Simulation summary

compound	system	method	remark	result
*CH3CH2OH → *CH3CHOH + *H on CH2CHCH2*-precovered Mo(110), 2.7 CH2CHCH2* nm⁻²	slab area 1.12 × 10⁻¹⁴ cm² per cell	harmonic transition-state theory on optB88-vdW//rev-vdW-DF2	the same calculation in rev-vdW-DF2 missed its lab check on clean surfaces' barriers	log10 of the rate constant of the forward reaction in s⁻¹ at 200 °C 6.2; log10 of the rate constant of the forward reaction in s⁻¹ at 300 °C 7.4; log10 of the rate constant of the forward reaction in s⁻¹ at 400 °C 8.2; base-10 logarithm of the per-site reverse rate constant in s⁻¹ at 300 °C and unit coverages 4.2
the reaction Ru(cyclo[CCHCHCHCH])(CH3)(CO)2* → Ru(CH3)(CO)2* + cyclo[CCHCHCHCH]* on Ru(0001)	-	harmonic transition-state theory on RPBE//rev-vdW-DF2	a ligand is bound by another atom than usual; an adsorbate's ring lies on the surface, and has nearly left its metal	log10 of the rate constant of the forward reaction in s⁻¹ at 200 °C 2.2; log10 of the rate constant of the forward reaction in s⁻¹ at 300 °C 4.0; log10 of the rate constant of the forward reaction in s⁻¹ at 400 °C 5.4
surface step Ir(acac)(CO)2* → Ir(acac)(CO)* + CO* on B-precovered Ir(211) (2.2 B/nm²)	1.82 nm² cell, acac: acetylacetonate	harmonic transition-state theory on r2SCAN+rVV10//rev-vdW-DF2	the same calculation in rev-vdW-DF2 missed its lab check on clean surfaces' barriers; may be too fast, as any rise to the separated fragments isn't counted	log10 of the rate constant of the forward reaction in s⁻¹ at 200 °C 11.6; log10 of the rate constant of the forward reaction in s⁻¹ at 300 °C 11.8; log10 of the rate constant of the forward reaction in s⁻¹ at 400 °C 12.0; log10 of the fraction of gas-phase collisions with the surface that lead to reaction at 300 °C 0.0
reaction Rh(EtCp)(cod)* → Rh(EtCp)* + cod* on Rh(111) precovered with 5.7 NH per nm²	1.57 nm² cell, cod: 1,5-cyclooctadiene	harmonic transition-state theory on RPBE//rev-vdW-DF2	the barrier may be too high, as the path starts above the reactants' lowest state; DFT didn't follow the whole path; may be too fast, as any rise to the separated fragments isn't counted; the reactant is unbound in this method, so this means little	log10 of the rate constant of the forward reaction in s⁻¹ at 200 °C -19.6; log10 of the rate constant of the forward reaction in s⁻¹ at 300 °C -13.8; log10 of the rate constant of the forward reaction in s⁻¹ at 400 °C -9.8